Calculated properties

1. cubic yttrium oxide, diffusion of interstitial carbon, path: the lowest for long-range travel along one line, charge -2: r2SCAN (remark: a rival form or path lies close; it may have changed its form; not checked against measurements) migration barrier at -2% biaxial strain in the (001) plane in the most favourable orientation 1.620 eV, migration barrier at +2% biaxial strain in the (001) plane in the most favourable orientation 1.715 eV